formula & system & functional & remark & result \\
\hline
gaseous Si(OMe)2(OtBu) & name: (tert-butoxo)dimethoxosilicon & ωB97M-V//ωB97X-D3(BJ) & not checked against measurements & vertical ionization potential 7.25 eV; adiabatic ionization energy 5.68 eV; vertical electron affinity (VEA) 0.49 eV; electron affinity (adiabatic) 1.51 eV; E(neutral) − E(anion) at the anion's equilibrium geometry 2.30 eV \\
gaseous MgCp(NHMe) & name: (cyclopentadienyl)(methylamido)magnesium & r2SCAN-D4//ωB97X-D3(BJ) & not checked against measurements & vertical ionization potential 7.24 eV; adiabatic ionization energy 7.08 eV \\
gaseous MnO2Cl & name: chlorodioxomanganese & ωB97M-V//ωB97X-D3(BJ) & not checked against measurements; the double hybrid and the other functionals disagree; a ground state's spin is unsure; spin-contaminated & vertical ionization potential 11.41 eV; adiabatic ionization energy 11.19 eV \\
gaseous Pd(OAc) & name: (acetato)palladium & B2GP-PLYP-D3(BJ)//ωB97X-D3(BJ) & not checked against measurements; lacks the spin-orbit correction & vertical ionization potential 9.16 eV; vertical electron affinity (VEA) 1.00 eV \\
gaseous PtCl2(CO) & name: carbonyldichloroplatinum & CCSD(T)//ωB97X-D3(BJ) & not checked against measurements & vertical ionization potential 9.99 eV; adiabatic ionization energy 9.87 eV; vertical electron affinity (VEA) 2.49 eV; electron affinity (adiabatic) 3.18 eV; E(neutral) − E(anion) at the anion's equilibrium geometry 3.71 eV \\
gaseous Ni(acac)2 & name: bis(acetylacetonato)nickel & B2GP-PLYP-D3(BJ)//ωB97X-D3(BJ) & not checked against measurements; a ground state's spin is unsure; spin-contaminated; an electronic state is unsure & vertical ionization potential 7.72 eV \\
gaseous AlHI & name: hydridoiodoaluminium & CCSD(T)//ωB97X-D3(BJ) & not checked against measurements & vertical ionization potential 7.87 eV; vertical electron affinity (VEA) 1.36 eV; electron affinity (adiabatic) 1.90 eV; E(neutral) − E(anion) at the anion's equilibrium geometry 2.26 eV \\
gaseous Ta(CF3)Cl4 & name: tetrachloro(trifluoromethyl)tantalum & PBE0-D3(BJ)//ωB97X-D3(BJ) & not checked against measurements & vertical ionization potential 10.75 eV; adiabatic ionization energy 8.93 eV; vertical electron affinity (VEA) 2.25 eV; electron affinity (adiabatic) 2.66 eV; E(neutral) − E(anion) at the anion's equilibrium geometry 3.15 eV \\
gaseous MnO(OH)2 & name: dihydroxooxomanganese & CCSD(T)//ωB97X-D3(BJ) & not checked against measurements; spin-contaminated & vertical ionization potential 10.05 eV; vertical electron affinity (VEA) 1.34 eV; electron affinity (adiabatic) 2.23 eV \\
gaseous MoH3 & name: molybdenum trihydride & CCSD(T)//ωB97X-D3(BJ) & not checked against measurements & vertical ionization potential 8.86 eV; first adiabatic ionization energy (cation relaxes to a rearranged structure) 7.48 eV; vertical electron affinity (VEA) 0.49 eV; electron affinity (adiabatic) 1.21 eV; E(neutral) − E(anion) at the anion's equilibrium geometry 1.89 eV \\
gaseous NiHBr & name: bromohydridonickel & ωB97M-V//ωB97X-D3(BJ) & not checked against measurements & vertical ionization potential 10.30 eV; first adiabatic ionization energy (cation relaxes to a rearranged structure) 8.16 eV; vertical electron affinity (VEA) 2.38 eV; electron affinity (adiabatic) 2.61 eV; E(neutral) − E(anion) at the anion's equilibrium geometry 2.71 eV \\
gaseous SiMe2Et & name: ethyldimethylsilicon & PBE0-D3(BJ)//ωB97X-D3(BJ) & not checked against measurements & vertical ionization potential 7.21 eV; adiabatic ionization energy 6.15 eV; vertical electron affinity (VEA) 0.22 eV; E(neutral) − E(anion) at the anion's equilibrium geometry 1.30 eV \\
gaseous Ir(NO) & name: nitrosyliridium & CCSD(T)//ωB97X-D3(BJ) & not checked against measurements; includes a large, rough spin-orbit shift & vertical ionization potential 8.44 eV \\
gaseous CuCp(N2) & name: (cyclopentadienyl)(dinitrogen)copper & B2GP-PLYP-D3(BJ)//ωB97X-D3(BJ) & not checked against measurements & vertical ionization potential 7.84 eV \\
gaseous InH3(PH3) & name: trihydrido(phosphine)indium & r2SCAN-D4//ωB97X-D3(BJ) & not checked against measurements & vertical ionization potential 9.50 eV; adiabatic ionization energy (cation is a weakly bound complex of fragments) 7.30 eV; AEA to a weakly bound anionic complex of fragments 0.36 eV; anion vertical detachment energy (anion consists of loosely bound fragments) 1.43 eV \\
gaseous InFBr & name: bromofluoroindium & CCSD(T)//ωB97X-D3(BJ) & not checked against measurements & vertical ionization potential 9.24 eV; adiabatic ionization energy 8.33 eV; vertical electron affinity (VEA) 2.79 eV; electron affinity (adiabatic) 3.31 eV; E(neutral) − E(anion) at the anion's equilibrium geometry 3.69 eV \\
gaseous Zr(OMe)4(OH2) & name: aquatetramethoxozirconium & r2SCAN-D4//ωB97X-D3(BJ) & not checked against measurements & vertical ionization potential 8.48 eV; adiabatic ionization energy 8.04 eV \\
gaseous Mg(OH)(OMe) & name: hydroxo(methoxo)magnesium & B2GP-PLYP-D3(BJ)//ωB97X-D3(BJ) & not checked against measurements & vertical ionization potential 9.79 eV; adiabatic ionization energy 9.33 eV; electron affinity (adiabatic) 0.31 eV; E(neutral) − E(anion) at the anion's equilibrium geometry 0.92 eV \\
gaseous Si(NHtBu)2 & name: bis(tert-butylamido)silicon & r2SCAN-D4//ωB97X-D3(BJ) & not checked against measurements & vertical ionization potential 7.70 eV; adiabatic ionization energy 7.09 eV \\
gaseous ScCl2(NCO) & name: dichloro(isocyanato)scandium & B2GP-PLYP-D3(BJ)//ωB97X-D3(BJ) & not checked against measurements & vertical ionization potential 11.24 eV; adiabatic ionization energy 10.76 eV; vertical electron affinity (VEA) 1.53 eV; electron affinity (adiabatic) 1.81 eV; E(neutral) − E(anion) at the anion's equilibrium geometry 2.14 eV \\
gaseous Ir(CO)(PF3) & name: carbonyl(trifluorophosphine)iridium & CCSD(T)//ωB97X-D3(BJ) & not checked against measurements & vertical ionization potential 8.57 eV; electron affinity (adiabatic) 2.33 eV; E(neutral) − E(anion) at the anion's equilibrium geometry 3.20 eV \\
gaseous BCl3(NCMe) & name: (acetonitrile)trichloroboron & ωB97M-V//ωB97X-D3(BJ) & not checked against measurements & vertical ionization potential 10.05 eV; adiabatic ionization energy 9.56 eV; electron affinity (adiabatic) 1.30 eV; E(neutral) − E(anion) at the anion's equilibrium geometry 3.08 eV \\
gaseous AlFCl & name: chlorofluoroaluminium & CCSD(T)//ωB97X-D3(BJ) & not checked against measurements & vertical ionization potential 9.11 eV; vertical electron affinity (VEA) 1.81 eV; electron affinity (adiabatic) 2.20 eV; E(neutral) − E(anion) at the anion's equilibrium geometry 2.67 eV \\
gaseous MgCl(OSiMe3) & name: chloro(trimethylsiloxo)magnesium & PBE0-D3(BJ)//ωB97X-D3(BJ) & not checked against measurements & vertical ionization potential 9.48 eV; adiabatic ionization energy 8.80 eV; vertical electron affinity (VEA) 0.43 eV; electron affinity (adiabatic) 0.98 eV; E(neutral) − E(anion) at the anion's equilibrium geometry 1.89 eV \\
gaseous GeCl4(PMe3) & name: tetrachloro(trimethylphosphine)germanium & r2SCAN-D4//ωB97X-D3(BJ) & not checked against measurements & vertical ionization potential 9.11 eV; adiabatic ionization energy (cation is a weakly bound complex of fragments) 7.39 eV; vertical electron affinity (VEA) 0.72 eV; electron affinity (adiabatic) 1.87 eV; E(neutral) − E(anion) at the anion's equilibrium geometry 2.76 eV \\
gaseous Be(OH)2 & name: dihydroxoberyllium & r2SCAN-D4//ωB97X-D3(BJ) & not checked against measurements & vertical ionization potential 11.26 eV; adiabatic ionization energy 11.03 eV \\
gaseous THF & name: tetrahydrofuran & r2SCAN-D4//ωB97X-D3(BJ) & this method's mean absolute error is over its lab check's limit & vertical ionization potential 9.15 eV \\
gaseous GeF2 & name: difluorogermylene & B2GP-PLYP-D3(BJ)//ωB97X-D3(BJ) & - & vertical ionization potential 11.86 eV \\
gaseous GaCl2(OCH2CF3) & name: dichloro(2,2,2-trifluoroethoxo)gallium & ωB97M-V//ωB97X-D3(BJ) & not checked against measurements & vertical ionization potential 11.22 eV; adiabatic ionization energy 10.31 eV; electron affinity (adiabatic) 1.86 eV; E(neutral) − E(anion) at the anion's equilibrium geometry 3.59 eV \\
gaseous MeN=CH2 & name: N-methylmethanimine & r2SCAN-D4//ωB97X-D3(BJ) & this method's mean absolute error is over its lab check's limit & vertical ionization potential 9.66 eV \\
gaseous SiHF2Cl & name: chlorodifluorosilane & CCSD(T)//ωB97X-D3(BJ) & - & vertical ionization potential 12.88 eV; adiabatic ionization energy 12.21 eV \\
gaseous SiH2FI & name: fluoroiodosilane & r2SCAN-D4//ωB97X-D3(BJ) & this method's mean absolute error is over its lab check's limit & vertical ionization potential 9.97 eV \\